Calculated properties

Q: What does r²SCAN give for the (110) cubic LiCa4B3N6 surface (Im-3m)?
A: The surface energy is 1.4 J/m^2.

Task: estimate the r²SCAN result for ZnHfN2 (P3m1).
Answer: Eb (hydrogenic acceptor) 12.6 meV, effective Bohr radius of a hydrogenic acceptor 19.3 Å, Eb (hydrogenic donor) 26.9 meV, donor Bohr radius 8.5 Å and effective static dielectric constant seen by a point charge 30.6

Q: What does r²SCAN, Reuss's bound at 300 K give for corundum-type Mg4Ta2O9 (P-3c1)?
A: The r2SCAN Reuss-averaged bulk modulus at 300 K is 155.4 GPa.

Task: estimate the RPBE against the same mixture relaxed again result for PtAg6 (R-3m) (compare: mixture).
Answer: RPBE reaction energy for formation from the competing phases 44 meV per atom

Q: What does r²SCAN give for cubic ordered Mg0.125Zn0.875Se (F-43m)?
A: The shear modulus is 28 GPa and the Young's modulus E is 72 GPa.

Q: What does r²SCAN give for orthorhombic Nb5Re (Cmmm)?
A: The net spin moment is 0.0 Bohr magnetons per atom.

When Cu12As4S13 (I-43m) is measured, the density is 4.642 g/cm³ (tetrahedrite, 298 K, X-ray diffraction).
Task: estimate the r²SCAN+rVV10 result for cubic Cu12As4S13 (I-43m).
Answer: crystal density 4.78 g/cm^3, cohesive energy Ec 3.80 eV per atom and Fermi-level density of states 0.594 per eV per atom

Q: What does r²SCAN give for ErTi2Fe9 (R-3m) (remark: 4f moments left out)?
A: The maximum local moment m_max is 2.65 Bohr magnetons, the magnetic polarization J is 1.24 T and the magnitude of the spin polarisation P at the Fermi energy is 32 %.